Formula, System, Functional, Remark, E_mix (reference: GaSe and AlSe sheets of the same type) [meV atom⁻¹]
Al5GaSe6, 2D slab, PBE+D3, doubtful: it includes the strain energy of another functional's geometry, -4.070